DFT results

Q: What does LDA give for the (100) surface of Li2PrAlO4 [I-42m]?
A: The surface energy is 1.58 J/m².